DFT results

## gas-phase reaction of Pt(CH3)2(CO) with CH3OH giving the oxidative-addition product PtH(CH3O)(CH3)2(CO)
ωB97X-D3(BJ) results
remark: a species has a lower, rearranged form; the path may end in a higher isomer of the product
Hirshfeld charge at the Pt center of the product: 0.43 e

## gas-phase reaction of Pt(CH2CHCH2)2 with SiHCl3 giving the oxidative-addition product PtH(CH2CHCH2)2(SiCl3)
ωB97X-D3(BJ) results
Hirshfeld charge at the Pt center of the product: 0.35 e